{"formula": "TlGeF3", "case": "Zn substituting for Tl in a sheet, 1 in 4", "xc": "GGA-PBEsol", "remark": "doubtful", "electron affinity [eV]": 4.00}
{"formula": "4H-Ge(10-10) surface", "case": "13.9 Å thick hydrogen-passivated film", "xc": "r²SCAN", "ionization potential [eV]": 4.39}
{"formula": "Cd3HgTe3S", "sg": "Cm", "xc": "PBEsol+D3(BJ)", "remark": "doubtful: it includes the strain energy of another functional's geometry", "formation energy [eV/atom]": -0.27}
{"formula": "TaSiC2", "sg": "R3m", "case": "As atom occupying a C lattice site (next to 3 Si and 1 Ta), substituted fraction x = 1/14", "xc": "GGA-PBEsol", "lattice constant a [Å]": 3.226, "lattice constant c [Å]": 16.84, "mean distance from the doped site to its 4 nearest neighbours [Å]": 2.374, "change in volume per atom [%]": 3.947}
{"formula": "Zr2Ti2NbN5(100) surface", "sg": "C2/m", "case": "thickness t = 13.6 Å", "xc": "PET-MAD-S 1.6 (machine-learned potential)", "surface energy [J/m2]": 2.78}
{"formula": "hexagonal close-packed Ag(11-20) surface", "case": "thickness t = 8.6 Å", "observed": "Ag (Fm-3m): mean surface energy = 1.14 J/m² (crystal-vapor)", "xc": "BLYP", "remark": "doubtful: it includes the strain energy of another functional's geometry", "surface energy [J/m2]": 0.40}
{"formula": "AlIn3O6", "sg": "R3", "xc": "SevenNet-l3i5 (machine-learned potential)", "bulk modulus [GPa]": 164}
{"formula": "Cu3AgBr4", "sg": "P-43m", "xc": "PET-MAD-S 1.6+D3(BJ) (machine-learned potential)", "transverse speed of sound in a polycrystal [km/s]": 0.979, "elastic Debye temperature [K]": 115.5}
{"formula": "scheelite-type BaWO4", "case": "Sr atom occupying a Ba lattice site, substituted fraction x = 1/4", "xc": "PBE0@PBE", "theoretical widest gap near the Fermi level [eV]": 7.043, "theoretical gap between filled and empty levels [eV]": 7.043}
{"formula": "orthorhombic CaBr2(001) surface", "case": "thickness t = 10.8 Å", "xc": "PET-MAD-S 1.6 (machine-learned potential)", "surface energy [J/m2]": 0.41}
{"formula": "SrMg2N2", "sg": "P-3m1", "case": "(11-20) surface, 5.5 Å film", "xc": "PET-OMAD-S (machine-learned potential)", "surface energy [J/m2]": 1.47}
{"formula": "InGaAs2(100) surface", "sg": "Pmn21", "case": "thickness t = 8.3 Å", "xc": "GGA-PBEsol", "electron affinity [eV]": 3.94}
{"formula": "RbAsF6(11-20) surface", "sg": "R-3", "case": "thickness t = 7.6 Å", "xc": "r²SCAN", "ionization potential [eV]": 9.98}
{"formula": "Hf2ZrSe6", "sg": "C2/m", "case": "two-dimensional (2D) nanosheet, 1-layer slab", "xc": "LDA", "remark": "doubtful: it includes the strain energy of another functional's geometry", "formation energy [eV/atom]": -1.26}
{"formula": "Mg3ZnS4", "sg": "R-3m", "case": "(11-20) surface, 7.3 Å film", "xc": "GGA-PBEsol", "ionization potential [eV]": 5.29}
{"formula": "CdI2-type NiTe2(10-10) surface", "case": "thickness t = 6.6 Å", "xc": "GGA-PBEsol", "remark": "doubtful", "density of states within about 0.2 eV of the Fermi level [states/eV per atom]": 0.320}
{"formula": "MgZnO2", "sg": "P3m1", "observed": "Mg0.5Zn0.5O (alloy): band gap = 4.5 eV (film, metastable solid solution)", "xc": "revPBE+D3(BJ)", "theoretical widest gap near the Fermi level [eV]": 1.701, "theoretical gap between filled and empty levels [eV]": 1.701}
{"formula": "VSi3C4", "sg": "P3m1", "case": "neutral C-site vacancy (site 2 of 4), 32-atom host supercell", "xc": "GGA-PBEsol", "density of states within about 0.4 eV of the Fermi level [states/eV per atom]": 0.276, "spin polarisation near the Fermi level [%]": 17.90, "net spin moment of the cell [μB]": 3.805, "largest spin moment on one atom [μB]": 1.237}
{"formula": "Mg2ZnO3", "sg": "P-3m1", "case": "Na substituting for Mg, 1 in 8", "xc": "r²SCAN", "net spin moment of the cell [μB]": 1, "largest spin moment on one atom [μB]": 0.169}
{"formula": "SrIrP", "sg": "P213", "case": "As substituting for P, 25% As", "xc": "SCAN", "density of states within about 0.4 eV of the Fermi level [states/eV per atom]": 0.228}
{"formula": "ZrTa5C6", "sg": "P-3m1", "xc": "PET-MAD-S 1.6 (machine-learned potential)", "shear modulus (Hill average) [GPa]": 146.4, "Young's modulus (Hill average) [GPa]": 367.6, "elastic constant C11 [GPa]": 440.4, "elastic constant C12 [GPa]": 137.9, "elastic constant C13 [GPa]": 181.7, "elastic constant C33 [GPa]": 369.3}
{"formula": "GeSi5", "sg": "P3m1", "case": "Sb atom occupying a Ge lattice site (site 2 of 2), substituted fraction x = 1/6", "xc": "GGA-PBEsol", "remark": "doubtful: it includes the strain energy of another functional's geometry", "substitution energy [eV]": 1.09}
{"formula": "CdSnAs2(11-20) surface", "sg": "R-3m", "case": "thickness t = 4.0 Å", "xc": "r²SCAN", "surface energy [J/m2]": 0.28}
{"formula": "BaNaP6", "sg": "Cm", "case": "Ta substituting for Na, 1 in 4", "xc": "GGA-PBE", "density of states within about 0.4 eV of the Fermi level [states/eV per atom]": 0.287}
{"formula": "MoSeTe", "sg": "P-3m1", "case": "sheet, 3 layers", "xc": "r²SCAN", "remark": "doubtful", "electron affinity [eV]": 3.69}
{"formula": "SiSn(001) surface", "sg": "Pmma", "case": "18.3 Å thick hydrogen-passivated film", "xc": "r²SCAN", "ionization potential [eV]": 4.36}
{"formula": "GaAl2B2As5", "sg": "Imm2", "case": "neutral Al vacancy (site 2 of 2), 50-atom cell, from the pure elements", "xc": "MACE-MPA-0 (machine-learned potential)", "formation energy [eV]": 1.75}
{"formula": "Ag5HgSn2", "sg": "Pm", "case": "Cd atom occupying a Sn lattice site (site 1 of 2), substituted fraction x = 1/8", "xc": "r²SCAN", "substitution energy [eV]": -0.48}
{"formula": "AlAs", "case": "(110) film, about 12 Å thick, with Sb for the outermost As", "xc": "HSE06@PBE", "electron affinity [eV]": 4.00}
{"formula": "In5GaSb5As", "sg": "Cm", "xc": "SevenNet-l3i5+D3(BJ) (machine-learned potential)", "shear modulus (Hill average) [GPa]": 13.37, "Young's modulus (Hill average) [GPa]": 36.34, "highest zone-centre vibration of the computed cell [cm⁻¹]": 205.8, "energy of mixing from In5GaAs6 and In5GaSb6 in the Cm structure [meV/atom]": 7.906, "Poisson's ratio (Hill average)": 0.359, "Vickers hardness (empirical estimate) [GPa]": 2.018}
{"formula": "Ba2LaNbO6", "sg": "C2/m", "xc": "GGA-PBEsol", "lattice constant a [Å]": 10.45, "lattice constant b [Å]": 6.043, "lattice constant c [Å]": 6.135, "density [g/cm³]": 6.313, "mean distance to the nearest neighbour [Å]": 2.170, "β of the conventional cell [°]": 125.1}
{"formula": "Li2NbBiO6", "sg": "R-3", "xc": "GGA-PBEsol", "lowest optical phonon at the zone centre (negative if imaginary) [cm⁻¹]": 125.4, "mean electronic relative permittivity": 6.657, "long-wavelength refractive index (mean over directions)": 2.580}